DFT results

VRhPtZn [I-4m2] was studied in AM05, where its DOS within ~0.4 eV of EF equals 0.932 states/eV per atom, its spin polarization near EF equals 19.01 % and its max. atomic spin moment ms equals 0.261 μB.
NbOFBr2 [C2] was studied in HSE06+D3(BJ) (remark: doubtful), where its electron effective mass equals 5.42 m0.